Calculated properties

| formula | case | theory | remark | result |
|---|---|---|---|---|
| polar o-phase (Pca21) HfO2 (110) film with 8 layers of metal ions and vacuum on both sides | bulk P along [001], 2 surface oxygen per face per 36 Å² cell replaced, each by 2 fluorine atoms | r2SCAN+rVV10 | not checked against measurements | change from the bulk in the spacing between cation layers 1 and 2 (counted from the surface, mean of both faces) 3.6 %; change from the bulk in the spacing between cation layers 2 and 3 (counted from the surface, mean of both faces) -1.4 %; change from the bulk in the spacing between cation layers 3 and 4 (counted from the surface, mean of both faces) 2.2 %; change from the bulk in the spacing between cation layers 4 and 5 (counted from the surface, mean of both faces) -0.9 % |
| polar o-phase (Pca21) ZrO2 (101) film with 8 layers of metal ions and vacuum on both sides | polar axis c, with 1 × (O²⁻ added on the positive face and O²⁻ taken off on the negative face) per 37 Å² cell | r2SCAN+rVV10 | not checked against measurements | change from the bulk in the spacing between cation layers 1 and 2 (counted from the polarization's positive face) -9.3 %; change from the bulk in the spacing between cation layers 2 and 3 (counted from the polarization's positive face) 0.6 %; change from the bulk in the spacing between cation layers 3 and 4 (counted from the polarization's positive face) -3.2 %; change from the bulk in the spacing between cation layers 4 and 5 (counted from the polarization's positive face) -0.2 %; change from the bulk in the spacing between cation layers 5 and 6 (counted from the polarization's positive face) -1.6 %; change from the bulk in the spacing between cation layers 6 and 7 (counted from the polarization's positive face) 1.7 % |